r²SCAN gives In3B5As8 [Pm] a density of states within about 0.4 eV of the Fermi level of 0.230 states/eV per atom.

r²SCAN predicts that a nanosheet of KBiCl4 (cell parameters taken from AgBiCl4) has an electron affinity of 4.56 eV.

r²SCAN+D3(BJ) predicts that ZnSnO2 [P21/m] has a density of 6.086 g/cm³, a mean distance to the nearest neighbour of 2.033 Å, a lattice constant a of 4.789 Å, a lattice constant b of 3.403 Å, a lattice constant c of 7.360 Å and a β of the conventional cell of 100.6 °.

GGA-PBEsol predicts that GeSi15 [Amm2] (-2.4% biaxial strain in the (010) plane) has a lattice constant a of 3.769 Å, a lattice constant b of 7.840 Å, a lattice constant c of 21.25 Å, a density of 2.612 g/cm³, a mean distance to the nearest neighbour of 2.325 Å and a shortest distance from Si to its first shell of neighbours of 2.320 Å.

MACE-MPA-0 (machine-learned potential) gives In3P2As [Imm2] a shear modulus (Hill average) of 26.14 GPa, a Young's modulus (Hill average) of 69.02 GPa, a Poisson's ratio (Hill average) of 0.320, a Vickers hardness (empirical estimate) of 3.948 GPa, a longitudinal speed of sound in a polycrystal of 4.521 km/s and a transverse speed of sound in a polycrystal of 2.326 km/s.

GGA-PBEsol predicts that RuCu [P4/mmm] has a formation energy of 0.40 eV/atom.

GGA-PBEsol predicts that MgZn5O6 [P3m1] ((0001) in-plane biaxial strain of -1%) has a strain normal to the (0001) plane of 1.027 %.

GGA-PBEsol gives WZ InP a shear modulus (Hill average) of 32.18 GPa, a Young's modulus (Hill average) of 83.33 GPa, an elastic constant C11 of 114.2 GPa, an elastic constant C12 of 49.81 GPa and an elastic constant C13 of 37.38 GPa. Measurements on InP (F-43m) find a Young's modulus of 89 GPa. Measurements on InP (zincblende, F-43m) find a shear modulus of 36.5 GPa (isotropic polycrystal average).